Calculated properties

Formula; Symmetry; System; lab value; Method; Remark; Result
CrSb; P63/mmc; on the lattice of CrAs; unstrained CrSb (B8_1 (NiAs type), P63/mmc): ordered moment 2.7 μB (for Cr, given as 2S, below Neel point, neutron diffraction); r2SCAN meta-GGA; -; "density of states within about 0.2 eV of the Fermi level 0.442 states/eV per atom; spin polarisation near the Fermi level 11.61 %; largest spin moment on one atom 2.485 μB"
PdTa2S5Se; -; 2D slab, uniaxially strained by +3% along a shortest lattice vector; -; DFT (PBEsol); -; "density of states within about 0.2 eV of the Fermi level 0.159 states/eV per atom; energy relative to the unstrained cell 8.984 meV/atom; uniaxial stress, positive in tension 2.851 N/m"
Cu; Fm-3m; -; -; BLYP; -; "density of states within about 0.2 eV of the Fermi level 0.294 states/eV per atom; mean Fermi velocity 11.44 10⁵ m/s"
CuZnS2; P-4m2, No. 115; (110) biaxial strain, ε = +2%; -; PBE+D3(BJ); -; "density of states within about 0.2 eV of the Fermi level 0.618 states/eV per atom; mean Fermi velocity 3.360 10⁵ m/s; energy relative to the unstrained cell 2.558 meV/atom; mean in-plane stress, positive in tension 1.221 GPa"
face-centered cubic Ta; -; -; -; optB88-vdW; -; "density of states within about 0.2 eV of the Fermi level 1.252 states/eV per atom; mean Fermi velocity 5.535 10⁵ m/s"
YHf2Zr; Pmm2, No. 25; uniaxially strained by +3.6% along [001]; -; DFT (PBE); -; "density of states within about 0.2 eV of the Fermi level 0.910 states/eV per atom; mean Fermi velocity 2.727 10⁵ m/s; energy relative to the unstrained cell 10.96 meV/atom; uniaxial stress, positive in tension 3.785 GPa"
ZrMoN2; P-3m1, No. 164; uniaxially strained by +2% along [1-100]; -; DFT (PBE); -; "density of states within about 0.2 eV of the Fermi level 0.356 states/eV per atom; mean Fermi velocity 3.285 10⁵ m/s; energy relative to the unstrained cell 4.947 meV/atom; uniaxial stress, positive in tension 7.229 GPa"
PbReS2Se2; P3m1, No. 156; -; -; DFT (PBEsol); -; density of states within about 0.2 eV of the Fermi level 0.768 states/eV per atom
LaNi2Si3; P6/mmm, No. 191; (0001) biaxial strain, ε = +1.6%; -; DFT (PBE); -; density of states within about 0.2 eV of the Fermi level 0.476 states/eV per atom
Ba2FeNbO6; P4/mmm, No. 123; +2% (001) biaxial strain, out-of-plane dimension fixed; -; DFT (PBEsol); -; "density of states within about 0.2 eV of the Fermi level 0.256 states/eV per atom; spin polarisation near the Fermi level -44.10 %; largest spin moment on one atom 3.492 μB; energy relative to the unstrained cell 11.71 meV/atom; mean in-plane stress, positive in tension 6.969 GPa"
CuCoPtNi; Pmmm, No. 47; -; -; rev-vdW-DF2; -; "density of states within about 0.2 eV of the Fermi level 1.385 states/eV per atom; spin polarisation near the Fermi level -64.24 %; largest spin moment on one atom 1.735 μB"
ordered Sr0.5Ca0.5Al2Si2; P2/m, No. 10; (001) biaxial strain, ε = -2%; -; DFT (PBEsol); doubtful; density of states within about 0.2 eV of the Fermi level 0.109 states/eV per atom
AuInSn; F-43m; -; -; WC; -; "density of states within about 0.2 eV of the Fermi level 0.339 states/eV per atom; mean Fermi velocity 10.84 10⁵ m/s"
Sn2PbSi; R3m, No. 160; cell parameters taken from Sn2GeSi; -; r2SCAN meta-GGA; doubtful; density of states within about 0.2 eV of the Fermi level 0.056 states/eV per atom
Mg2PbSbBr3; P4/mmm, No. 123; pressure: 2 GPa; -; RPBE; -; density of states within about 0.2 eV of the Fermi level 0.126 states/eV per atom
Sb2S2Te; I4/mmm, No. 139; pressure: 4 GPa; -; DFT (PBEsol); doubtful; density of states within about 0.2 eV of the Fermi level 0.120 states/eV per atom